DFT results

Formula & Symmetry & Functional & Remark & Result \\
\hline
ScMg2 & P4/nmm, no. 129 & DFT-r2SCAN & the magnetic order is undecided & largest atom-resolved magnetic moment 0.30 Bohr magnetons; μ0M 0.07 T; absolute spin polarisation at the Fermi level 24 %; energy by which FM order is favored over the best competing order 1 meV per magnetic atom \\
NpPt & Cmcm & DFT-r2SCAN & - & largest atom-resolved magnetic moment 3.62 Bohr magnetons; μ0M 0.00 T; absolute spin polarisation at the Fermi level 0.0 %; energy by which FM order is favored over the best competing order -14 meV per magnetic atom \\
GdBrCl2 & Cm, no. 8 & r²SCAN+rVV10 & - & largest atom-resolved magnetic moment 6.95 Bohr magnetons; μ0M 0.00 T; energy by which FM order is favored over the best competing order -2 meV per magnetic atom \\